DFT results

[HSE03] PbSnSe2 [P4/nmm] (remark: doubtful: the k-points may have missed a band edge, or a crossing of bands): calculated band gap = 0.16 eV
[HSEsol] (0001)-oriented Co9NbTa2 surface [R-3m, No. 166], t_film = 18.5 Å: mean density of states in a window of roughly ±0.2 eV centred on EF = 0.280 states/eV per atom, spin polarization near EF = -9.40 %, maximum local spin moment = 1.749 μB
[SevenNet-l3i5+D3(BJ) (machine-learned potential)] AlGaN3Y [Imm2, No. 44]: mean atomic volume = 13.2 A^3/atom
[rev-vdW-DF2] CaRuY2 [P4/mmm, No. 123]: mean density of states in a window of roughly ±0.2 eV centred on EF = 0.721 states/eV per atom